DFT results

Formula  System  Theory  Remark  Result
clean InP(111)A-2×2  neutral Al atom on In's site, 1.80 nm² cell  ωB97M-V//r²SCAN+rVV10  r2SCAN+rVV10 missed its lab check  ΔE_seg, 5th atomic layer → surface layer (< 0 if favourable) 0.31 eV; segregation energy from the fifth to the third atomic layer (negative if favorable) -0.03 eV
GaN(11-20) surface without adsorbates  neutral Ca atom on Ga's site, lateral cell area of 1.14 nm²  rev-vdW-DF2//r²SCAN+rVV10  r2SCAN+rVV10 missed its lab check; includes a rearrangement of the surface  ΔE_seg, 5th atomic layer → surface layer (< 0 if favourable) -2.31 eV